First-principles data

According to DFT-r2SCAN, KRb3Ag2Sb2 in Pm has an average bond length from Rb to its 15 closest atoms of 4.015 Å and an average bond length from K to its 15 closest atoms of 4.023 Å.
At the DFT-HSE06 level, RbKAuP in P21/m shows an average bond length from Rb to its 15 closest atoms of 3.757 Å.